[scalar-relativistic Hartree-Fock] lanthanum–lead neutral-atom pair in isolation, spin-polarized (unrestricted), lowest state found (remark: unlike r2SCAN's): number of spin-up minus spin-down electrons with the atoms 0.7 Å apart = 5, number of spin-up minus spin-down electrons with the atoms 0.8 Å apart = 5, number of spin-up minus spin-down electrons with the atoms 2.4 Å apart = 3, number of spin-up minus spin-down electrons with the atoms 2.6 Å apart = 5